[HSE06] PbCl2, Te substituting for Cl in a sheet, 12.5% Te: calculated widest gap near the Fermi level = 2.331 eV, calculated gap between filled and empty levels = 0.636 eV, net spin moment of the cell = 1 μB, largest spin moment on one atom = 0.414 μB